aqueous oxidation of the Si-H bond of Si-H on the dimer of a nine-atom cage cut from Si(100) and capped with H (a cluster model of silicon) by ClO⁻, 3 additional explicit water molecules, 1 M etchant, stepwise oxidation by LC-ωPBE-D3(BJ)/SMD//B3LYP-D4 (remark: this method missed its lab check) => Gibbs energy change ΔG for forming the prereaction complex from the separated reactants at 25 °C 29.9 kJ/mol, Gibbs free energy of the first transition state (Si-O bond formation) relative to the separated reactants at 25 °C 55.5 kJ/mol, Gibbs free energy of the intermediate (adduct) relative to the separated reactants at 25 °C 59.7 kJ/mol, Gibbs energy of TS II relative to the separated reactants, H–O bond formation, Si–H bond cleavage and O–Cl bond cleavage, 25 °C 115.5 kJ/mol, free energy of the product complex with respect to the isolated reactants at 25 °C -359.3 kJ/mol
fluorinated anatase TiO2(101), with 10.3 F per nm², reaction Ti* + 4 F* + HNMe2(g) → Ti vacancy + TiF3(NMe2)(g) + HF(g) at a top Ti atom (originally bonded to 4 O and 2 F), 1.16 nm² cell by ωB97M-V//r2SCAN+rVV10 (remark: r2SCAN+rVV10 missed its lab check on which materials etch) => ΔE_rxn per atom removed (overall reaction) 4.39 eV
aqueous [Ru(C6H5O7)(OH)(H2O)2], octahedral, triplet, ligand bound by 1 alcohol O and 2 carboxyl O, protonated at carboxyl O; ligand, in any protonation state: citrate by B3LYP-D4/C-PCM with no outer waters => Ru–ligand alcohol O bond length 1.894 Å, shortest Ru–O(carboxyl) bond length 1.969 Å, Ru–O(ligand carboxyl) bond length (max.) 2.027 Å, bond length R(Ru–OH) 1.915 Å, d_min(Ru–OH2) 2.110 Å, max. ruthenium–water bond length r(Ru–Ow) 2.125 Å
protonolysis reaction SnCl4 + CH3CH(CH3)OH → Sn(CH3CH(CH3)O)Cl3 + HCl in the gas phase by transition-state theory with Eckart tunneling on PBE0-D3(BJ)//ωB97X-D3(BJ) (remark: the same calculation in ωB97M-V missed its lab check on rates) => common logarithm of the high-pressure limiting rate coefficient in cm³ molecule⁻¹ s⁻¹ at 100 °C -20.1, common logarithm of the high-pressure limiting rate coefficient in cm³ molecule⁻¹ s⁻¹ at 200 °C -19.1, common logarithm of the high-pressure limiting rate coefficient in cm³ molecule⁻¹ s⁻¹ at 300 °C -18.3, common logarithm of the high-pressure limiting rate coefficient in cm³ molecule⁻¹ s⁻¹ at 400 °C -17.8
bare NiSi (010) substrate (Pnma axes, b < a, c), surface Ni atom (bonded to 4 Si, and to C of the adsorbate; 0.1 Å above the adsorbate-free surface's top heavy atom) beside intact adsorbed CpH, surface coverage 0.89 nm⁻² by PBEsol ΔSCF on r2SCAN+rVV10 geometries (remark: its lab check passed, but had no case like this; the thin slab distorts; the surface is metastable, as it has a lower form; its calibration, in a metal, may not carry over) => Ni 2p3/2 core-level binding energy (CLBE, Fermi-level reference, aligned to one measured peak) 852.88 eV
formation of HCOO* and H* from HCOOH* on the Ru(0001) slab with Cp preadsorbed at a surface density of 1.3 nm⁻², slab cell with a surface area of 1.59 nm² by optB88-vdW//rev-vdW-DF2 (remark: the same calculation in rev-vdW-DF2 missed its lab check on clean surfaces' barriers; any barrier to entering the layer is left out) => Ea,app (from the gas-phase reactant) -0.68 eV
m-hafnium(IV) oxide, (Sc_Hf–Lu_Hf) defect complex, charge -1, spin 1/2, about C1 symmetry, nucleus: Sc with 7 O at 2.06 to 2.25 Å, part of the defect, 2.1 Å from the atom with the most spin by PBEsol on HSE06 geometries (remark: this charge is never the stable one) => spin-up minus spin-down electron count in the atom's Voronoi cell -0.012 electrons
extra Fe atom in organosilicate glass (SiCOH) with CH2 as a quarter of its bridges, defect charge 0, ensemble average over cells by r2SCAN (remark: not checked against measurements; the glass is a bond-switching model; a lower path may be missing) => energy barrier to migrate 10 Å from the most stable site 2.21 eV
indium zinc oxide (amorphous, 1 In per 3 Zn), Zn atom (bonded to 4 O; 2.92 Å from the defect) at an O vacancy with one H 2.1 Å away (charge -1; as H on metal; the missing O was bonded to 2 In and 2 Zn; the metals nearest to the vacant site are Zn at 1.7 Å, In at 2.0 Å, Zn at 2.3 Å, In at 2.6 Å and Zn at 2.6 Å) by r2SCAN (remark: such values missed their lab check; a learned potential made the glass; it may ionize in a larger cell; metals trap two of the electrons, and in HSE06 such forms are almost never as stable as charge +1) => ⁶⁷Zn quadrupolar coupling constant C_Q -14.2 MHz, electric-field-gradient (EFG) asymmetry η 0.81
short-circuited TiN(111)/ZrO2(001)/TiN(111) capacitor with a polar Pca2_1 film and Ti-terminated electrodes, 8 cation planes thick, rock-salt TiN strained to fit the film, abrupt single-domain model, polarization counted from cubic fluorite, with 1/2 H added for each outermost cation at its top interface, at the top electrode by RPBE on r2SCAN+rVV10 geometries (remark: the same calculation in r2SCAN+rVV10 missed its lab check; a band edge is near the Fermi level in r2SCAN+rVV10, so carriers may spill into the film; electrons in the film probably pin an interface's barrier; includes any change in the interface's bonding) => electron barrier change ΔΦn upon polarization switching (away from the electrode minus toward it) 0.07 eV
N GB diffusion in bcc Ta (along the Σ3(112)[1-10] STGB) by r2SCAN (remark: this method missed its lab check) => substitutional N energy relative to the most stable N site there 2.91 eV, relative energy of interstitial N, referenced to the most stable N state there 0.00 eV
Mo3Si (trimolybdenum silicide) [Pm-3n], Ru in solid solution, chemical potentials bounded by the elemental phases or spontaneous vacancy formation, competing compounds not considered by r2SCAN (remark: not checked against measurements) => equilibrium interstitial diffusion activation energy Q in the Mo-rich limit, measured from its lowest-energy site 7.00 eV, equilibrium interstitial diffusion activation energy Q in the Si-rich limit, measured from its lowest-energy site 7.44 eV
HfZrO4 (hafnium zirconate) [Pc], (Sr_Hf–Si_Hf) defect complex, polar orthorhombic phase, Hf and Zr in alternate (001) planes, charge -1, spin 1/2, about C1 symmetry, nucleus: Sr with 8 O at 2.35 to 2.93 Å, part of the defect, 4.54 Å from the atom with the most spin by r2SCAN on HSE06 geometries (remark: this charge is never the stable one; the isotropic part lacks core polarization) => a_iso(⁸⁷Sr) -6.67 MHz, axial hyperfine constant b(⁸⁷Sr) (with A∥ = a + 2b) -1.39 MHz
adsorbate-free W(110), surface W atom (bonded to 10 W, and to Cl of the adsorbate; 0.1 Å above the adsorbate-free surface's top heavy atom; one of 2 alike) beside intact adsorbed Si(nPr)Cl3, surface coverage 0.88 nm⁻² by r2SCAN ΔSCF on r2SCAN+rVV10 geometries (remark: its lab check passed, but had no case like this; at best metastable, as a reacted form is lower) => W 4f7/2 core-level binding energy (CLBE, Fermi-level reference, aligned to one measured peak) 31.22 eV, W 4f7/2 BE shift from the substrate signal -0.17 eV, W 4f7/2 CLS in the initial-state approximation, relative to the substrate peak 0.00 eV, final-state term of ΔEB(W 4f7/2) relative to the substrate peak -0.17 eV
a-HfO2 on a-In3GaZn2O8, O atom (bonded to 3 Hf at 2.00 to 2.10 Å; 2.3 Å from the defect's centre; 3.2 Å into the amorphous HfO2 from the interface) at an O vacancy (charge +2; 5.5 Å into the amorphous HfO2 from the interface) in a stack by HSE06 ΔSCF (remark: atoms' shifts narrowly missed their lab check; one small model of the interface; includes a wider rearrangement of the stack; atoms move off their sites; not converged with the cell's size) => oxygen 1s binding energy minus its average over the interior of the amorphous HfO2 lacking the defect 0.30 eV
transition state of the gas-phase protolysis Pt(CH2CHCH2)2 + CH3C(O)OH → Pt(CH2CHCH2)(CH3C(O)O) + CH3CHCH2, singlet-state reaction by ωB97X-D3(BJ) => length of the Pt-C bond being cleaved 2.14 Å, Mayer bond order for the Pt-C bond being cleaved 0.88, length of the H-O bond being cleaved 1.18 Å, Mayer bond order for the H-O bond being cleaved 0.49, distance between the Pt and O atoms of the bond being made 2.13 Å, MBO(Pt···O) for the bond being formed 0.37
MgSe8Zn7 [F-43m], Nb_Mg, ordered alloy by DD-RSH-CAM (remark: less sure for a partly filled d or f shell) => E(+1/+2) - E_VBM 0.74 eV, E_CBM - E(+1/+2) 2.46 eV, E(0/+1) - E_VBM 2.71 eV, E_CBM - E(0/+1) 0.49 eV
amorphous oxide with a metal composition of In:Ga:Zn = 3:1:1, Zn atom (bonded to 4 O; 2.38 Å from the defect) at an O vacancy holding two H (charge +2; as one H on metal and a hydroxyl; the missing O was bonded to 3 In and 1 Zn; nearest metals In at 2.1 Å, In at 2.2 Å, Zn at 2.7 Å, In at 2.7 Å and Zn at 2.9 Å) by r2SCAN (remark: such values missed their lab check; a learned potential made the glass) => ⁶⁷Zn quadrupolar coupling constant C_Q 20.8 MHz, electric-field-gradient (EFG) asymmetry η 0.67
AlH2Cl* on Al-terminated D0₂₃ (tI16) ZrAl3(110) by rev-vdW-DF2 (remark: this method missed its lab check on binding energies) => harmonic Gibbs free energy of adsorption at 10 Pa and 200 °C -0.85 eV, harmonic Gibbs free energy of adsorption at 10 Pa and 300 °C -0.59 eV, harmonic Gibbs free energy of adsorption at 10 Pa and 400 °C -0.34 eV
interstitial H in amorphous In-Ga-Zn oxide (In:Ga:Zn = 1:3:2), 168-atom sample no. 3 by DD-PBE0 + transition-state theory with r2SCAN prefactors (remark: a learned potential made the glass; the activation energy is too high, to judge by measurements) => Ea from an Arrhenius fit of the defect diffusivity over 100–400 °C, charge state +1 1.52 eV, log10 of the Arrhenius prefactor of the diffusivity in cm²/s for charge +1 between 100 and 400 °C -2.4
elementary step SiH3Cl* → SiH2Cl* + H* on the Co/Si-terminated CoSi(100) surface precovered by 1.3 iPr-amd nm⁻², 1.56 nm² cell, iPr-amd: N,N'-diisopropylacetamidinate by harmonic transition-state theory on rev-vdW-DF2 (remark: this method missed its lab check on clean surfaces' barriers; it may split as it lands) => log10(kf/s⁻¹) at 200 °C 10.8, log10(kf/s⁻¹) at 300 °C 11.2, log10(kf/s⁻¹) at 400 °C 11.6
second transition state in the aqueous oxidation of the Si-H bond of Si(SiH3)3-H (a cluster model of silicon) by HO2⁻, no further explicit waters, etchant at 1 mol/L, multistep oxidation; at this point: H-O forms, Si-H breaks and O-O breaks by ωB97M-V/SMD//B3LYP-D4 (remark: probably too high, as this functional overestimates saddles with a long O-O bond) => WBI(Si–H_leaving) 0.54, intrinsic atomic orbital (IAO) charge on the Si center 0.43 e, leaving H atom charge (IAO) -0.08 e
the reactant complex of the gas-phase protolysis BCl2NH2 + NH3 → BCl(NH2)2 + HCl, singlet by PW6B95-D3(BJ)//ωB97X-D3(BJ) (remark: not checked against measurements) => H_rel (298 K, separated reactants as zero) -28.7 kJ/mol
Y-doped tetragonal (P42/nmc) Hf0.5Zr0.5O2 with Y on 12.5% of cation sites and compensating vacancies on 3.12% of O sites, on a (111) polar-phase template at +2% epitaxial strain, in its own energetically favored orientation, one Hf14Zr14Y4O62 quasirandom configuration by HSE06 on r2SCAN+rVV10 geometries (remark: not checked against measurements; the polar phase is strongly distorted; the tetragonal cell is distorted, and is tetragonal only on average) => HOMO energy relative to the polar Pca2_1 film, anion-aligned -0.03 eV, conduction-band-minimum shift from the polar Pca21 film's value, anion-aligned 0.12 eV
C on Ga's site with added H near the interface of Al2O3 on GaN(0001), 5.9 Å into the GaN from its (0001) gallium-face interface with Al2O3 (interface 1) by r2SCAN (remark: one site in one model; shallow levels aren't counted; the passivant doesn't stay bonded at the defect) => stable charge state q at EF = EV (GaN) 2 e, q(EF = E_CBM), GaN 0.00 e
Si(100)-(2×1), with one OH and one H on each dimer, and every OH on the same side of the row, O atom (in C4H12O4Ti; bonded to C and Ti, and to Si of the surface) of reacted Ti(OMe)4 (turned into C4H13O5Ti (with OH from the slab, on Si)), coverage 0.85 per nm² by r2SCAN+rVV10 (remark: the surface is metastable, as it has a lower form; other products may be lower) => bond distance R(O–C) 1.44 Å, bond distance R(O–Ti) 2.16 Å, oxygen–silicon bond distance to the surface 1.71 Å, perpendicular height above the outermost heavy atom of the adsorbate-free substrate 0.0 Å
indium zinc oxide (amorphous, 2 In per 1 Zn), O atom (bonded to 3 In; 3.25 Å from the defect) at an O vacancy (charge +2; the missing O was bonded to 1 In and 3 Zn; nearest metals Zn at 1.8 Å, Zn at 2.0 Å, In at 2.7 Å, Zn at 2.7 Å and In at 3.3 Å) by r2SCAN (remark: such values missed their lab check; a learned potential made the glass) => C_Q (e²qQ/h) of ¹⁷O -3.63 MHz, electric-field-gradient (EFG) asymmetry η 0.26
unfunctionalized TiN(100), ordered monolayer of the carboxylic acid C12H22O2 (R-COOH → RCOO* + ½ H2, R = undec-10-enyl), 3.74 molecules/nm², 1 per cell by BEEF-vdW on rev-vdW-DF2 geometries (remark: this kind of calculation missed its lab check; such changes were mostly too negative) => work-function modification Δϕ due to the coating 0.55 eV
dissociation of adsorbed CH3OH into adsorbed CH2OH and H on Mo(110) at an EtCp precoverage of 2.3 nm⁻², slab cell with a surface area of 1.75 nm² by rev-vdW-DF2 (remark: this method missed its lab check on clean surfaces' barriers; any barrier to entering the layer is left out) => Ea,app (from the gas-phase reactant) 0.27 eV
InGaZnO4 (indium gallium zinc oxide) [P2/m], (F_i–Al_Ga) defect complex, ordered cations, spin moment of 1 μB in the 0 charge state and 0 μB in the -1 charge state by HSE06 + one-dimensional multiphonon theory (remark: the carrier changes its orbital on the way; depends on where the coupling is taken; such values missed their lab check badly, and real capture can be far faster) => electron-capture cross section of the 0 charge state at 300 K, direct multiphonon process 2.9e-17 cm², electron-capture cross section of the 0 charge state at 150 K, direct multiphonon process 2e-17 cm², electron-capture cross section of the 0 charge state at 450 K, direct multiphonon process 3.3e-17 cm², electron capture coefficient Cn at 300 K by direct multiphonon capture, initial charge state 0 6.8e-10 cm³/s, apparent activation energy for thermally activated electron capture, from σn(T) near 300 K, capture at charge 0 0.01 eV
dehydrated amorphous SiO2 surface exposing strained silicon atoms and bearing 1.4 free OH groups per square nanometer, C atom (bonded to 3 H and C; 2.2 Å above the adsorbate-free surface's top heavy atom) of intact adsorbed iPrOH, surface coverage 0.69 nm⁻² by HSE06 ΔSCF on r2SCAN+rVV10 geometries (remark: not checked against measurements; one small patch, and a learned potential made the glass; the surface is metastable, as it has a lower form; at best metastable, as a reacted form is lower) => core-level C 1s binding-energy shift relative to C bonded to 3 H and C in gaseous iPrOH, a mean over 2 such atoms 1.35 eV
4H-SiC [P63mc], Ru on Si's site, 4H polytype, charge -1, spin 1/2, on the hexagonal site of Si, about Cs symmetry, nucleus: Si with 4 C at 1.86 to 1.90 Å, 3.09 Å from the atom with the most spin by DD-PBE0 on HSE06 geometries => spin-up minus spin-down electron count in the atom's Voronoi cell 0.034 electrons